Simulation summary

When cubic TmAu(110) grown on hexagonal Hf(10-10), fit 4 is calculated with r²SCAN+rVV10, the ideal work of separation (W_sep) is 2.94 J m-2, the shortest nearest-neighbour distance across the interface is 2.70 angstrom and the V_CPD is -0.361 eV.

When WMg3O6 in P21/c, No. 14 is calculated with HSE, the calculated Eg (direct) is 4.68 eV and the calculated energy gap including spin-orbit interaction is 4.60 eV.

When Ccce AuSn4(110) on Fm-3m BaSe(100), fit 2 is calculated with r²SCAN+rVV10 (remark: this method failed a lab check: work of separation), the ideal work of separation (W_sep) is 0.563 J m-2.

We ran r²SCAN+rVV10 with HSE06 band edges on orthorhombic NiGe(001)/rhombohedral NaInS2(10-14) (remark: this method failed a lab check: a barrier's change between two metals on one substrate) and found that its n-SBH is 0.500 eV and its p-SBH is 2.30 eV.

When GaAsSb (Sb content 81.25%)/GaPSb (Sb content 43.75%), coherently strained to (110)-oriented In0.9375Ga0.0625P is calculated with HSE06+SOC, the conduction band offset Ec(GaP0.5625Sb0.4375) − Ec(GaAs0.1875Sb0.8125) is -0.0976 eV, the valence band offset Ev(GaAs0.1875Sb0.8125) − Ev(GaP0.5625Sb0.4375) is 0.476 eV, the calculated bandgap of GaAs0.1875Sb0.8125 is 0.575 eV and the calculated bandgap of GaP0.5625Sb0.4375 is 0.954 eV.

When cubic MgAu(110) grown on tetragonal PbTiO3(100) is calculated with r²SCAN+rVV10 (remark: this method failed a lab check: work of separation), the ideal work of separation (W_sep) is 1.26 J m-2.

When NaCl-type LiI(110) grown on cubic BeS(110) is calculated with r²SCAN+rVV10 with HSE06 band edges, the valence band offset Ev(LiI) − Ev(BeS) is 0.453 eV and the conduction band offset Ec(LiI) − Ec(BeS) is 1.34 eV.

We ran r²SCAN+rVV10 on NaCl-type GdSb(100) grown on trigonal SrMg2N2(0001), fit 3 and found that its shortest nearest-neighbour distance across the interface is 2.27 angstrom and its dipole-induced potential shift at the interface is 1.63 eV.

We ran r²SCAN+rVV10 with HSE06 band edges on orthorhombic Cu2SnTe3(010)/orthorhombic PtO2(010) (remark: this method failed a lab check: a barrier's change between two metals on one substrate) and found that its n-SBH is 0.675 eV and its p-SBH is 1.44 eV.

When cubic ScNiBi(110) grown on orthorhombic RuSb2(110) is calculated with r²SCAN+rVV10 with HSE06 band edges, the valence band offset Ev(ScNiBi) − Ev(RuSb2) is 0.643 eV and the conduction band offset Ec(ScNiBi) − Ec(RuSb2) is 0.326 eV.

We ran r²SCAN+rVV10 with HSE06 band edges on face-centered cubic Pt(110)/tetragonal Hg2GeSe4(001), fit 2 (remark: this method failed a lab check: a barrier's change between two metals on one substrate) and found that its n-SBH is 0.216 eV and its p-SBH is 0.905 eV.

We ran r²SCAN+rVV10 on orthorhombic Na2PtO2(001) grown on cubic RuTe2(110) and found that its ideal work of separation (W_sep) is 0.499 J m-2, its shortest nearest-neighbour distance across the interface is 3.08 angstrom and its dipole-induced potential shift at the interface is -1.87 eV.